Calculated properties

| crystal | symmetry | theory | remark | result |
|---|---|---|---|---|
| CsFeCl3·2H2O | Pcca, #54 | r²SCAN+U and HSE06 | has imaginary modes | electronic permittivity 2.68; refractive index 1.64; birefringence 0.088; reflectance below the gap 0.058; electronic polarisability 15.9 Å³ per formula unit; highest polar longitudinal frequency 3557 cm-1 |
| Ca3IrO6 | P2_1/c, #14 | DFT-r2SCAN | - | cohesive energy with spin-orbit coupling 5.34 eV/atom |